Calculated properties

With HSEsol, we obtain for a (010)-oriented film of Cs2Se (thickness t ≈ 10 Å) a theoretical electronic band gap of 2.30 eV.